## bare a-Al2O3 surface, O atom (in C2H5O; bonded to C, and to Al of the surface; accepting an H bond from O) of reacted EtOH (split into C2H5O (on Al) and H (on O)), coverage = 0.90/nm2
r2SCAN ΔSCF on r2SCAN+rVV10 geometries results
remark: one small patch, and a learned potential made the glass; other products may be lower
O 1s core-level binding energy (CLBE, from the surface's pre-adsorption vacuum level, aligned to one measured peak): 537.04 eV
oxygen 1s core-electron binding energy shift (ΔCEBE) from the same level in the substrate: 0.17 eV
initial-state contribution to the substrate-referenced oxygen 1s binding-energy shift: -0.18 eV
final-state contribution to the O 1s core-level shift relative to the substrate peak: 0.35 eV

## hydroxylated α-cristobalite SiO2(101) (single silanols, 4.9 OH/nm²), surface O atom (bonded to Si, and to Ni of the adsorbate; 0.2 Å below the adsorbate-free surface's top heavy atom) beside the adsorbed product of the step O-Ni(acac)* + N2H4 → O-Ni(NHNH2)* + Hacac (earlier: Ni(acac)2 binds at O-H and loses acac as Hacac), coverage = 0.61/nm2
r2SCAN ΔSCF on r2SCAN+rVV10 geometries results
remark: its lab check passed, but had no case like this; the product may have lower forms
O 1s core-level binding energy (CLBE, from the surface's pre-adsorption vacuum level, aligned to one measured peak): 535.73 eV
oxygen 1s core-electron binding energy shift (ΔCEBE) from the same level in the substrate: -2.24 eV
initial-state contribution to the substrate-referenced oxygen 1s binding-energy shift: -1.68 eV
final-state contribution to the O 1s core-level shift relative to the substrate peak: -0.56 eV